HSE06 on r2SCAN geometries gives an O atom (bonded to 1 In and 2 Ga; 2.67 Å from the defect) at an O vacancy with one H 2.1 Å away (charge -1; as H on metal; the missing O was bonded to 2 In and 1 Ga; the metals nearest to the vacant site are Ga at 1.6 Å, In at 2.0 Å, In at 2.2 Å, In at 3.7 Å and Ga at 3.7 Å) in amorphous indium-gallium oxide (1:1 In:Ga) (remark: such values missed their lab check; a learned potential made the glass; it may ionize in a larger cell; metals trap two of the electrons, and in HSE06 such forms are almost never as stable as charge +1) a nuclear quadrupole coupling constant C_Q of ¹⁷O of 4.96 MHz.
r2SCAN gives a C dangling bond (backed by three Si, a C adatom over a second-layer C) with added F near the interface of nitrided SiO2 on the polar faces of 4H-SiC (0.4 Å into the amorphous SiO2 from interface 1, the Si face, (0001), of 4H-SiC against nitrided SiO2) (remark: one site in one model; shallow levels aren't counted; a lower structure may be missing) a stable net charge throughout the forbidden gap of the 4H polytype of SiC of 0.00 e.
r2SCAN + one-dimensional multiphonon theory with HSE06 coupling gives a Se–Ni defect pair (Se(Si)–Ni(i)) in diamond cubic silicon (net spin 0 μB at charge +2 and 1 μB at charge +1) (remark: such values missed their lab check badly, and real capture can be far faster) a σ_p (direct multiphonon, 300 K, q = +1) of 6.1e-17 cm².
rev-vdW-DF2//r2SCAN+rVV10 predicts that the reaction Sn* + 4 F* + TMEDA(g) → Sn vacancy + SnF4(TMEDA)(g) (TMEDA = tetramethylethylenediamine) at a top Sn atom (originally bonded to 5 O and 1 F) on fluorinated (110) face of rutile-phase SnO2 carrying 9.3 fluorine atoms per square nanometer (1.29 nm² cell) (remark: not checked against measurements; sensitive to the slab's thickness) has an overall reaction energy per atom removed of 2.34 eV.
r2SCAN gives La diffusing by the vacancy mechanism in Mo3Al (space group Pm-3n) (on Mo's site, paired with a vacancy of Mo) a Bader charge on La in the most stable configuration of 0.84 e, a magnetic moment of La in the lowest-energy state of 0 μ_B, a relaxation volume Ω_rel of the lowest-energy state of 6.6 Å^3, a minimum La-Al distance in the ground state of 2.78 Å and a minimum La-Mo distance in the ground state of 2.90 Å.
binary-encounter-Bethe (BEB) theory on G0W0 levels//ωB97X-D3(BJ) gives gaseous SiCl2(NMe2) (name: dichloro(dimethylamido)silicon) (remark: not checked against measurements) an electron energy at the ionization cross section maximum of 70 eV.
ωB97M-V//ωB97X-D3(BJ) gives the product complex of the gas-phase ligand exchange SiH2ClCH3 + Al(CH3)3 → SiH2(CH3)2 + Al(CH3)2Cl (singlet) (remark: not checked against measurements) an enthalpy minus the summed enthalpies of the isolated reactants, all at 298 K of -106.7 kJ mol⁻¹.
r2SCAN gives a Cl–Ga defect pair (Cl(C)–Ga(Si)) in 4H-silicon carbide (space group P63mc) (4H polytype, charge 0, on the Si site with 4 C at 1.89 to 1.90 Å and the C site with 4 Si at 1.88 to 1.90 Å) (remark: such values missed their lab check; the frozen core may make Si's shifts 10 to 20% too large) a Si 2p binding energy shift from the defect-free crystal in the initial-state approximation, for one atom 2.8 Å from the defect centre (lower value of 2 site types at this distance) of 0.93 eV, an initial-state chemical shift of the silicon 2p binding energy, referenced to the perfect lattice, for the atom with the higher value of 2 distinct kinds lying 2.8 Å from the centre of the defect of 1.00 eV, a Si 2p XPS binding energy shift from the pristine host (initial-state approximation, one atom 3.1 Å away from the defect center) of -0.58 eV and a ΔE_B(Si 2p) relative to the perfect crystal (initial state, mean of 3 atoms 3.8 Å from the defect centre) of -0.03 eV.